Simulation summary

vdW-DF2 gives the (11-20) surface of Zr4AsN2S [P-6m2] (6.8 Å film) a workfunction of 3.82 eV. AM05 predicts that a Te$_\text{P}$ center (site 1 of 5) in monoclinic beryllium phosphide BeP$_{2}$ [C2/c] (substitution level 1/16) (remark: doubtful: it includes the strain energy of another functional's geometry) has a substitution energy of 1.59 eV. HSE12s gives the (10-10) surface of Y3PtIn3Sn2 [P-62m] (19.5 Å film) a workfunction of 3.44 eV. HSE12s predicts that TaW4Mo4 [I4/mmm] has a theoretical energy gap of 0.00 eV.